| compound | symmetry | functional | result |
|---|---|---|---|
| RbCrBr3 | P63/mmc | PBE | net magnetic moment 0.00 μB/atom |
| TlBI4 | I-4 | r2SCAN | density 5.16 g/cm³; energy above competing phases 14 meV/atom; cohesive energy 2.52 eV/atom |
| LiAl3Cr2O8 | Imm2 | r²SCAN+U | density 4.05 g/cm³; energy above competing phases 26 meV/atom |
| MgAl2GeO6 | R3 | an optimally tuned hybrid (PBE-based, with a spin-orbit correction) | calculated excess of the least direct gap over the band gap, by the optimally tuned hybrid 0.03 eV |